Simulation summary

Formula & Symmetry & Functional & Remark & Formation energy referenced to the Amm2 phases of Ca2Pd2CuGe3 and Sr2Pd2CuGe3 [meV atom⁻¹] \\
\hline
ordered Sr0.5Ca1.5Pd2CuGe3 & Cm & r2SCAN+D3(BJ) & doubtful: it includes the strain energy of another functional's geometry & 3.193 \\